## Ga2PSb [P-4m2, #115], P-4m2 ordering, 17% unlike pairs
WC results
remark: doubtful: it includes the strain energy of another functional's geometry
enthalpy of formation: -0.21 eV atom⁻¹

## Sc3Ni20B6 [Fm-3m]
GGA-PBE results
enthalpy of formation: -0.44 eV atom⁻¹

## O2SnZn [Aem2, #39]
LDA results
remark: doubtful: it includes the strain energy of another functional's geometry
enthalpy of formation: -1.44 eV atom⁻¹

## cubic perovskite cesium lead chloride
r²SCAN results
enthalpy of formation: -1.75 eV atom⁻¹

## BiSSbTe2 [R3m, #160]
r²SCAN results
remark: doubtful: it includes the strain energy of another functional's geometry
enthalpy of formation: -0.24 eV atom⁻¹

## In2Te3, sheet
r²SCAN results
enthalpy of formation: -0.35 eV atom⁻¹

## LiO6RbTa2 [P4/mmm, #123]
GGA-PBEsol results
enthalpy of formation: -2.66 eV atom⁻¹

## GaCI [P-3m1]
rev-vdW-DF2 results
enthalpy of formation: 0.18 eV atom⁻¹

## ZrF4 [P2/c]
SevenNet-l3i5+D3(BJ) (machine-learned potential) results
enthalpy of formation: -3.66 eV atom⁻¹
measured: ZrF4 (monoclinic, C2/c): formation enthalpy = -3.9619 eV/atom (298 K)

## Dy6Gd4Si17 [Imm2, #44]
PBE+U results
enthalpy of formation: -0.67 eV atom⁻¹

## NiAs2O4 [P42/mbc]
LDA results
remark: doubtful: it includes the strain energy of another functional's geometry
enthalpy of formation: -1.13 eV atom⁻¹

## HfN3W2 [P-3m1, #164]
MACE-MPA-0 (machine-learned potential) results
remark: doubtful: it relaxed to a cell whose proportions differ from the given one's by over 8%
enthalpy of formation: -0.57 eV atom⁻¹

## AgAuPd2Sb2 [P3m1, #156]
LDA results
remark: doubtful: it includes the strain energy of another functional's geometry
enthalpy of formation: -0.09 eV atom⁻¹

## O6SnSr2Ti [P4/m, #83]
MACE-MPA-0 (machine-learned potential) results
enthalpy of formation: -2.81 eV atom⁻¹

## SiSn [P3m1]
PET-MAD-S 1.6 (machine-learned potential) results
enthalpy of formation: 0.21 eV atom⁻¹

## Ag7Cu5SbSn3 [Pmm2, #25]
LDA results
remark: doubtful: it includes the strain energy of another functional's geometry
enthalpy of formation: 0.13 eV atom⁻¹

## Mn2Fe3Co3 [Pmm2]
MACE-MPA-0 (machine-learned potential) results
enthalpy of formation: 0.04 eV atom⁻¹

## O9Pb3TiZr2 [Pm, #6]
SevenNet-0+D3(BJ) (machine-learned potential) results
enthalpy of formation: -2.47 eV atom⁻¹

## TaW2Co8Ni [Pmm2]
MACE-MPA-0 (machine-learned potential) results
enthalpy of formation: -0.12 eV atom⁻¹

## Ba2O6TiZr [P4mm, #99]
MACE-MPA-0 (machine-learned potential) results
enthalpy of formation: -3.28 eV atom⁻¹

## C5Si4Ti [I-4m2, #119]
GGA-PBEsol results
enthalpy of formation: -0.17 eV atom⁻¹

## AsEuNSn [P3m1, #156]
SevenNet-0 (machine-learned potential) results
enthalpy of formation: -0.07 eV atom⁻¹

## cobalt digermanide [Cmce, #64]
GGA-PBEsol results
enthalpy of formation: -0.24 eV atom⁻¹

## Ge2Si [I4/mmm, #139]
rev-vdW-DF2 results
enthalpy of formation: 0.42 eV atom⁻¹

## GaORbSe [Pmm2, #25]
MACE-MPA-0 (machine-learned potential) results
enthalpy of formation: -1.22 eV atom⁻¹

## GeSi5 [P3m1, #156]
rSCAN results
remark: doubtful: it includes the strain energy of another functional's geometry
enthalpy of formation: 0.01 eV atom⁻¹

## Ti2GeO6 [C222]
revPBE results
enthalpy of formation: -2.46 eV atom⁻¹

## AlCTi3 [Pm-3m, #221]
rSCAN results
enthalpy of formation: -0.69 eV atom⁻¹

## MoReSe4 [P-6m2, #187]
MACE-MPA-0 (machine-learned potential) results
remark: doubtful: it includes the strain energy of another functional's geometry
enthalpy of formation: -0.36 eV atom⁻¹

## O9Sr3Ti2Zr [Cmmm, #65]
GGA-PBEsol results
remark: doubtful: it includes the strain energy of another functional's geometry
enthalpy of formation: -3.26 eV atom⁻¹

## rock-salt lanthanum monotelluride [Fm-3m, #225]
GGA-PBEsol results
enthalpy of formation: -1.60 eV atom⁻¹
measured: formation enthalpy = -279.2 kJ/mol (298 K, Knudsen effusion mass spectrometry)

## Na2PO8I [P3]
r²SCAN results
remark: doubtful: it includes the strain energy of another functional's geometry
enthalpy of formation: -1.10 eV atom⁻¹